First-principles data

formula	system	theory	remark	ΔE_VBM with respect to the wurtzite phase (aligned at anion sites) [eV]	conduction band minimum relative to that of the wurtzite phase, anion-aligned [eV]
zinc-blende-type GaN alloyed with Ca and Sn at cation fractions of 8.33% and 8.33%, respectively	zero stress, one Ga40Ca4Sn4N48 special quasirandom structure (SQS)	HSE06 on r2SCAN+rVV10 geometries	not checked against measurements	0.15	-0.10
layered hexagonal (held flat) AlN with Ga on 12.5% of the cation sites and Gd on 12.5% of the cation sites	stress-free, one quasi-random Al36Ga6Gd6N48 cell	HSE06 on r2SCAN+rVV10 geometries	not checked against measurements; 4f levels left out	0.95	0.02
zinc-blende-type AlN alloyed with Be and Zr at cation fractions of 4.17% and 4.17%, respectively	zero stress, one Al44Be2Zr2N48 special quasirandom structure (SQS)	HSE06 on r2SCAN+rVV10 geometries	not checked against measurements	0.16	-1.05
layered hexagonal AlN co-doped with 4.17 cat% In and 4.17 cat% Y, held flat	zero stress, one Al44In2Y2N48 special quasirandom structure (SQS)	HSE06 on r2SCAN+rVV10 geometries	not checked against measurements	1.13	0.24
Ga+Y co-substituted rocksalt AlN (cation-site fractions: 8.33% Ga, 8.33% Y)	zero stress, one Al40Ga4Y4N48 special quasirandom structure (SQS)	HSE06 on r2SCAN+rVV10 geometries	not checked against measurements	0.60	0.15
zinc-blende-type AlN alloyed with In and Lu at cation fractions of 4.17% and 4.17%, respectively	zero stress, one Al44In2Lu2N48 special quasirandom structure (SQS)	HSE06 on r2SCAN+rVV10 geometries	not checked against measurements	0.04	-0.69
zinc-blende-type GaN alloyed with Mg and Sn at cation fractions of 8.33% and 8.33%, respectively	zero stress, one Ga40Mg4Sn4N48 special quasirandom structure (SQS)	HSE06 on r2SCAN+rVV10 geometries	not checked against measurements	0.04	-0.07